First-principles data

Calculations on an O atom (bonded to 1 In, 1 Ga and 2 Zn; 2.49 Å from the defect) at an O vacancy holding two H (charge +2; as one H on metal and a hydroxyl; the missing O was bonded to 3 Ga; nearest metals Ga at 1.6 Å, Ga at 2.1 Å, Ga at 2.7 Å, Ga at 2.9 Å and In at 3.4 Å) in InGaZnO4 (amorphous, quench rate = 3 K/ps) with HSE06 on r²SCAN geometries (remark: such values missed their lab check; a learned potential made the glass; includes a lasting rearrangement of the glass) yield a NQCC C_Q for ¹⁷O of -3.66 MHz.
Calculations on an O atom (bonded to 4 In; 2.85 Å from the defect) at interstitial H (charge -1; as H on metal; nearest metals In at 1.9 Å, In at 2.2 Å, In at 2.5 Å, In at 3.4 Å and In at 3.6 Å) in In-Ga-Zn oxide (amorphous, 10:1:1 metal atomic ratio) with r2SCAN meta-GGA (remark: such values missed their lab check; a learned potential made the glass; usually not the lowest form at this charge; includes a lasting rearrangement of the glass) yield a NQCC C_Q for ¹⁷O of 2.66 MHz and a quadrupolar asymmetry parameter ηQ of 0.74.
Calculations on an O atom (bonded to 2 In and 1 Ga; 2.49 Å from the defect) at interstitial H (charge -1; as H on metal; nearest metals Zn at 1.7 Å, Zn at 1.8 Å, In at 2.1 Å, In at 3.1 Å and In at 3.3 Å) in In-Ga-Zn oxide (amorphous, 2:1:1 metal atomic ratio) with r2SCAN meta-GGA (remark: such values missed their lab check; a learned potential made the glass; usually not the lowest form at this charge) yield a NQCC C_Q for ¹⁷O of 4.49 MHz and a quadrupolar asymmetry parameter ηQ of 0.36.
Calculations on an O atom (bonded to 2 In and 2 Zn at 1.95 to 2.19 Å) in amorphous In-Ga-Zn oxide (In:Ga:Zn = 4:2:3) (defect-free, quenched sample 1) with r2SCAN meta-GGA (remark: such values missed their lab check; a learned potential made the glass) yield a NQCC C_Q for ¹⁷O of -2.25 MHz and a quadrupolar asymmetry parameter ηQ of 0.28.
With r2SCAN meta-GGA, we obtain for an O atom (bonded to 3 Ga and 1 Zn at 1.84 to 2.34 Å) in In-Ga-Zn oxide (amorphous, 1:3:6 metal atomic ratio) (defect-free, melt-quenched sample 1) (remark: such values missed their lab check; a learned potential made the glass; the sign means little, as η is near 1) a NQCC C_Q for ¹⁷O of 2.34 MHz and a quadrupolar asymmetry parameter ηQ of 0.90.
With HSE06 on r²SCAN geometries, we obtain for an O atom (bonded to 3 In; to 4 In without the defect; 3.86 Å from the defect) at interstitial H (charge -1; as a hydroxyl; nearest metals In at 2.6 Å, In at 2.7 Å, In at 2.8 Å, In at 2.9 Å and In at 2.9 Å) in a-In2O3 (remark: such values missed their lab check; a learned potential made the glass; it may ionize in a larger cell; metals trap two of the electrons, and in HSE06 such forms are almost never as stable as charge +1; includes a lasting rearrangement of the glass) a NQCC C_Q for ¹⁷O of 2.59 MHz.
With LAK on r²SCAN geometries, we obtain for an O atom (bonded to 3 In and 1 Ga; 2.82 Å from the defect) at an O vacancy (charge 0; the missing O was bonded to 3 In and 1 Ga; nearest metals In at 1.9 Å, In at 2.2 Å, In at 2.5 Å, Ga at 3.1 Å and Ga at 3.5 Å) in amorphous In-Ga oxide (In:Ga = 3:1) (remark: such values missed their lab check; a learned potential made the glass; it may ionize in a larger cell; includes a lasting rearrangement of the glass) a NQCC C_Q for ¹⁷O of -2.63 MHz.